First-principles data

LiS4SbZn (I-4, No. 82), 0.5 GPa / PBE / arithmetic mean of the Voigt and Reuss shear moduli 13.08 GPa / Young's modulus (Voigt–Reuss–Hill average) 33.46 GPa / second-order elastic constant C11 36.35 GPa / second-order elastic constant C12 12.86 GPa / second-order elastic constant C13 23.78 GPa
Ba2AlTaO6 (barium aluminum tantalate) (Fm-3m, No. 225), relaxed from R-3 / PBEsol / arithmetic mean of the Voigt and Reuss shear moduli 104.6 GPa / Young's modulus (Voigt–Reuss–Hill average) 261.9 GPa / second-order elastic constant C11 275.1 GPa / second-order elastic constant C12 126.1 GPa / second-order elastic constant C44 131.4 GPa